First-principles data

* K3TeH (Pm-3m): PBEsol cell volume per atom 29 A^3/atom
* B2PAs (P-4m2), H_i^{0} defect, 32 atoms/cell: AM05 calculated highest occupied to lowest unoccupied eigenvalue gap 0.000 eV
* chalcostibite-type copper antimony diselenide, (010)-oriented surface, film thickness 10.1 Å: PBEsol (remark: doubtful: it includes the strain energy of another functional's geometry) surface formation energy 0.4 J m⁻²
* Hf2W2C3 (R-3m), P_C defect (next to 3 Hf and 3 W), 1 out of 12: PBE energy of substitution 1.6 eV
* PbGeSSe (Pmn21), (100)-oriented surface, film thickness 8.0 Å: PBE electron affinity 3.7 eV
* wurtzite gallium arsenide (P63mc), (11-20)-oriented surface, film thickness 4.0 Å: PW91 calculated minimum direct band gap 1.813 eV; vs expt.: bulk GaAs (F-43m): band gap = 1.42 eV (300 K, bulk)
* LiFe2ZnAs2 (Pmma): PET-OMat-S (machine-learned potential) ΔHf -0.3 eV atom⁻¹
* ordered Cd0.2Zn0.8S0.8Se0.2 (R3m): PBE calculated band gap 1.4 eV
* Na3As-type rubidium antimonide, Ge_Sb defect, 1 out of 6: PBEsol (remark: doubtful: the moment doesn't fit the electron count, so bands are partly filled on this k-mesh) M_tot per cell 1.249 Bohr magnetons, highest spin magnetic moment among all atomic sites 0.312 Bohr magnetons
* ordered In0.5Ga0.5N (P3m1), (11-20)-oriented surface, film thickness 10.2 Å: PBE electron affinity 4.7 eV
* TiHfCN (R3m), (11-20)-oriented surface, film thickness 7.8 Å: SevenNet-l3i5 (machine-learned potential) surface formation energy 2.8 J m⁻²
* Pt3NiAl4 (R3): BLYP (remark: doubtful) mean density of states in a window of roughly ±0.4 eV centred on EF 0.198 states/eV per atom